Compound	Symmetry	Case	Functional	Result
C12H16N2	P21/c, no. 14	-	r2SCAN+rVV10 shifted to the HSE06 gap	onset of direct absorption at 10 per μm 8.28 eV
NaV4O10	P-1, no. 2	-	r2SCAN+U	electron mass (at 5° from [110]) 3.6 m_e; electron mass (at 16° from [1−10]) 8.9 m_e
Na2Ca3BiO6	C2/m	-	DFT (r2SCAN)	nearest neighbours (Bi–O) 2.29 Å; nearest neighbours (Ca–O) 2.32 Å; nearest neighbours (Na–O) 2.45 Å
AuIrS2	C2/c, no. 15	197Au Mössbauer spectrum	DFT (r2SCAN)	quadrupole splitting (Au) -4.07 mm/s; field gradient Vzz (Au) -38.1 ×10²¹ V/m²; field gradient's asymmetry (Au) 0.20
IrPdGe2	Pmn21, no. 31	-	DFT (r2SCAN)	field gradient Vzz (Ir) 9.77 ×10²¹ V/m²; field gradient's asymmetry (Ir) 0.72; quadrupole coupling size (Ir) 193 MHz; highest NQR line (Ir) 104 MHz
Y3Co2Pd	P4/mmm, no. 123	-	r2SCAN + spin-orbit coupling	magnetic anisotropy constant -0.13 MJ/m³; magnetic anisotropy energy -0.051 meV per magnetic atom
Mg2NiAu	P4/mmm, no. 123	-	DFT (r2SCAN)	field gradient's asymmetry (Au) 0.00; quadrupole coupling size (Au) 71.5 MHz; highest NQR line (Au) 35.7 MHz
SmRh (110) deposited on SrO (100)	-	-	r2SCAN+rVV10	interface dipole 2.19 eV